Computed values

cubic HfNbMo₄ [#216] / r2SCAN / 5d-projected local density of states at the Fermi level per eV per hafnium atom: 0.39 / 4d-projected local density of states at the Fermi level per eV per niobium atom: 0.50 / 4d-projected local density of states at the Fermi level per eV per molybdenum atom: 0.52
tetragonal ZrTiGa₆ [#123] / r2SCAN / mean Zr Bader volume: 14.8 Å^3 / mean Ti Bader volume: 11.3 Å^3 / mean Ga Bader volume: 17.4 Å^3
triclinic Tl₂AgVBr₆ [#2] / r2SCAN+U+rVV10 / V spin moment magnitude (with SOC): 1.86 μB
cubic Sr₃InO [#221] / r2SCAN+rVV10 / log-log slope of magnetic moment versus volume: 0.62 / bulk modulus −V(∂P/∂V): 44.1 GPa